Task: estimate the r2SCAN+rVV10 result for a free-standing Hf₀.₅Zr₀.₅O₂ slab (parent phase: tetragonal P42/nmc, orientation: (001), cation layers: 8) (indexed on a 3.6 × 3.6 × 5.2 Å cell, Hf and Zr in alternate planes, in-plane lattice relaxed, with areas as cut, bare) (remark: not checked against measurements).
Answer: polymorph energy of the bulk from which the slab was cut, measured from the monoclinic (P21/c) bulk 94.5 meV per cation

Q: What does r2SCAN on r2SCAN+rVV10 geometries give for a free-standing ZrO₂ slab (parent phase: cubic Fm-3m, orientation: (110), cation layers: 8) (H₂O adsorbed on both faces, 3 per 36 Å² on each) (remark: not checked against measurements)?
A: The polymorph energy of the bulk from which the slab was cut, measured from the monoclinic (P21/c) bulk is 167.6 meV per cation.

Q: What does LDA on r2SCAN+rVV10 geometries give for a free-standing HfO₂ slab (parent phase: tetragonal P42/nmc, orientation: (100), cation layers: 8) (planes indexed in a 3.6 Å × 3.6 Å × 5.2 Å cell, no surface passivation, after in-plane cell relaxation, using pre-relaxation areas) (remark: not checked against measurements)?
A: The polymorph energy of the bulk from which the slab was cut, measured from the monoclinic (P21/c) bulk is 114.6 meV per cation.